orthorhombic lead chloride | DFT-PBEsol | first-shell Pb bond distance (max.) 3.054 Å